- diamond(100)-(2×1), with one H on each dimer atom, after replacing 11.9 H per nm² by Cl, removal of one surface atom as CCl(g), 1.01 nm² cell: rev-vdW-DF2//r²SCAN+rVV10 (remark: not checked against measurements; an upper bound) removal energy (at the easiest site found, with any ligands taken from the surface) 7.03 eV
- HCl/Cu₂O(111) (14.5 molecules nm⁻² adsorbed on the clean surface), removal of one surface atom as H2O(g), periodic surface cell, 1.24 nm² in area: HSE06//r²SCAN+rVV10 (remark: not checked against measurements; a rebuilt layer, which a real surface needn't reach; an upper bound) removal energy (at the easiest site found, with any ligands taken from the surface) 0.74 eV
- slab of Si₀.₅Ge₀.₅(100)-(2×1) with each dimer atom's dangling bond saturated by one H and a further 19.6 O atoms adsorbed per nm², removal of one surface atom as SiO(g), periodic surface cell, 1.23 nm² in area: HSE06//r²SCAN+rVV10 (remark: not checked against measurements; a rebuilt layer, which a real surface needn't reach; an upper bound; one random arrangement of the alloy) removal energy (at the easiest site found, with any ligands taken from the surface) 5.44 eV
- initially bare Si(111), with adatoms and rest atoms (2×2), after adsorbing 3.9 Br per nm², removal of one surface atom as SiBr(g), 1.53 nm² cell: HSE06//r²SCAN+rVV10 (remark: not checked against measurements; an upper bound) removal energy (at the easiest site found, with any ligands taken from the surface) 4.21 eV
- HBr/GaAs(110) (4.4 molecules nm⁻² adsorbed on the clean surface), removal of one surface atom as GaBr(g), periodic surface cell, 1.35 nm² in area: rev-vdW-DF2//r²SCAN+rVV10 (remark: not checked against measurements; an upper bound) removal energy (at the easiest site found, with any ligands taken from the surface) 2.76 eV
- O/Ag(100) with 24.1 O atoms nm⁻² adsorbed on the originally clean surface, removal of one surface atom as Ag(g), periodic surface cell, 1.33 nm² in area: rev-vdW-DF2//r²SCAN+rVV10 (remark: not checked against measurements; a rebuilt layer, which a real surface needn't reach; an upper bound; the slab may be too thin) removal energy (at the easiest site found, with any ligands taken from the surface) 2.79 eV
- 4H-SiC(0001) with each top Si singly capped by H, 9.2 H per nm² of which are replaced by I, removal of one surface atom as CI4(g), periodic surface cell, 0.98 nm² in area: r²SCAN+rVV10 (remark: not checked against measurements; a rebuilt layer, which a real surface needn't reach; an upper bound; on the hexagonally stacked one of this polytype's two terraces) removal energy (at the easiest site found, with any ligands taken from the surface) 7.00 eV
- Ge(100)-(2×1):H,OH (one OH and one H per dimer, every OH on the same side of the row) after substituting Cl for 0.8 OH per nm², removal of one surface atom as GeCl(g), periodic surface cell, 1.28 nm² in area: HSE06//r²SCAN+rVV10 (remark: not checked against measurements; an upper bound) removal energy (at the easiest site found, with any ligands taken from the surface) 4.80 eV
- 5.3 nm⁻² HF adsorbed on β-Si₃N₄(0001) with 6.0 nm⁻² OH and 6.0 nm⁻² NH, removal of one surface atom as NH3(g), periodic surface cell, 1.50 nm² in area: RPBE//r²SCAN+rVV10 (remark: not checked against measurements; a rebuilt layer, which a real surface needn't reach; an upper bound; the starting surface has a lower form) removal energy (at the easiest site found, with any ligands taken from the surface) 0.40 eV
- hydroxylated monoclinic ZrO2(001), with 7.5 bridging OH per nm², after adsorbing 7.5 HCl per nm², removal of one surface atom as ZrCl4(g), 1.07 nm² cell: HSE06//r²SCAN+rVV10 (remark: not checked against measurements; a rebuilt layer, which a real surface needn't reach; an upper bound) removal energy (at the easiest site found, with any ligands taken from the surface) 1.60 eV
- initially bare Au(111), after adsorbing 3.4 Cl per nm², removal of one surface atom as Au(g), 0.87 nm² cell: RPBE//r²SCAN+rVV10 (remark: not checked against measurements; an upper bound) removal energy (at the easiest site found, with any ligands taken from the surface) 2.32 eV
- O-covered ZrN(100) at a coverage of 9.5 O atoms/nm², starting from the clean surface, removal of one surface atom as ZrO2(g), periodic surface cell, 0.84 nm² in area: r²SCAN+rVV10 (remark: not checked against measurements; a rebuilt layer, which a real surface needn't reach; an upper bound; the slab may be too thin) removal energy (at the easiest site found, with any ligands taken from the surface) 10.07 eV